- monoclinic RuCoSbTe3 (space group P21, No. 4): r²SCAN+rVV10 shear modulus 78 GPa, Young's modulus 188 GPa